AgF7In2 (space group R-3m, rhombohedral), -2.25% strain along the [0001] axis, no transverse cell relaxation
functional: HSE
average distance from each atom to its closest neighbor: 2.171 angstrom
smallest first-neighbour distance of silver: 2.491 angstrom
maximum first-shell bond length around silver: 2.717 angstrom

LuNi5 (space group P6/mmm, hexagonal), +3% strain along the [0001] axis, no transverse cell relaxation
functional: GGA-PBEsol
average distance from each atom to its closest neighbor: 2.459 angstrom
smallest first-neighbour distance of lutetium: 2.748 angstrom
maximum first-shell bond length around lutetium: 3.113 angstrom

S8SnTaW2 (space group P3m1, trigonal), +3% strain along the [11-20] axis, no transverse cell relaxation
functional: r2SCAN+D3(BJ)
average distance from each atom to its closest neighbor: 2.463 angstrom
smallest first-neighbour distance of tin: 2.521 angstrom
maximum first-shell bond length around tin: 2.541 angstrom

scheelite-type CaMoO4 (space group I41/a), +2% biaxial strain in the (001) plane, other dimensions held
functional: GGA-PBEsol
average distance from each atom to its closest neighbor: 1.892 angstrom
smallest first-neighbour distance of oxygen: 1.783 angstrom
maximum first-shell bond length around oxygen: 1.783 angstrom

Nb2SSe9Sn3 (space group P3m1, trigonal), (0001) in-plane biaxial strain of +4.5%, no out-of-plane cell relaxation
functional: r2SCAN+rVV10
average distance from each atom to its closest neighbor: 2.696 angstrom
smallest first-neighbour distance of niobium: 2.679 angstrom
maximum first-shell bond length around niobium: 2.681 angstrom

CaMgO10W4 (space group Amm2, orthorhombic), constrained to the CaMgV4O10 lattice
functional: r²SCAN
average distance from each atom to its closest neighbor: 1.923 angstrom
avg. 1NN shell distance (W site): 1.839 angstrom

Sr2ScTaO6 (space group P4/mmm), on the lattice of Ba2ScTaO6
functional: GGA-PBEsol
average distance from each atom to its closest neighbor: 2.155 angstrom
avg. NN distance at the Sr site (12 neighbors): 2.913 angstrom

Al2GaSe3 (space group C2/m, monoclinic), constrained to the Al2GaS3 lattice
functional: HSE06+D3
average distance from each atom to its closest neighbor: 2.401 angstrom
avg. NN distance at the Se site (3 neighbors): 2.414 angstrom